Simulation summary

1. Ag2Sc2TeSe3 (Fmm2): PBEsol (remark: without LO-TO splitting) top zone-centre optical mode 273 1/cm
2. Pt2CoNiSi4 (Pm): PBE Fermi-level density of states 0.293 states/eV per atom
3. hexagonal WSi2 (P6222): PBE incompressibility 221 GPa; vs observed: WSi2 (I4/mmm): bulk modulus = 222 GPa
4. mercury zinc telluride HgZn₃Te₄ (P3m1): PBE atomic volume 31 Å^3/atom
5. GeSSe (P3m1): PBE+D3 atomic volume 22 Å^3/atom
6. aluminum gallium phosphide AlGaP₂ (R3m): PBE Hill-averaged shear modulus GH 49.07 GPa, Hill-averaged Young's modulus 122.1 GPa, single-crystal elastic constant C11 153.8 GPa, single-crystal elastic constant C12 47.29 GPa, single-crystal elastic constant C13 37.86 GPa
7. Ni₂PCl (P4mm): rev-vdW-DF2 atomic volume 16 Å^3/atom
8. cubic perovskite TiBaO₃, -2.4% uniaxial strain along [111]: HSE03 theoretical minimum vertical band gap 2.847 eV; vs observed: unstrained TiBaO3 (Pm-3m): band gap = 3.41 eV (thermal gap from high-temperature equilibrium conductivity (above 600 C), conductivity minimum vs PO2)
9. TaSiC2 (P63mc): PBEsol D(E) averaged from about 0.2 eV below to about 0.2 eV above EF 0.365 states/eV per atom
10. GaAl₂In₃P₃As₃ (Cm): PBE E_f -0.4 eV atom⁻¹
11. magnesium hafnium oxide MgHf₂O₅ (Cmcm): LAK (remark: doubtful) harmonic average of the effective mass of holes over crystal directions 1.089 mₑ
12. hafnium tantalum selenide HfTaSe₄, 2D sheet, +1.5% biaxial strain in its plane: PBE theoretical E_gap 0.0 eV